[r²SCAN+rVV10] bare Ge(100) in the p(2×2) buckled-dimer reconstruction, surface Ge atom (bonded to 3 Ge, and to Cl of the adsorbate; 0.6 Å below the adsorbate-free surface's top heavy atom) beside intact adsorbed AlMe2Cl, areal coverage of 0.78 per square nanometer (remark: at best metastable, as a reacted form is lower): lower end of the Ge–Ge bond-length range = 2.45 angstrom, longest Ge–Ge bond length = 2.58 angstrom, Ge–Cl(ads) bond length = 2.42 angstrom